Calculated properties

| Compound | Symmetry | Theory | Result |
|---|---|---|---|
| beryllium molybdate | No. 82 | r2SCAN | electronic contribution to the dielectric constant from r2SCAN 2.52 |
| marcasite nickel pernitride | - | r2SCAN | formation enthalpy 0.15 eV atom⁻¹ |